Formula  Symmetry  Theory  Result
Mg4Ag3Ga2  C2/m  r2SCAN meta-GGA  density of electronic states at ε_F 0.26 per eV per atom
CeRu3Si2  P6/mmm  r2SCAN meta-GGA  magnetization M 0.1 μ_B/atom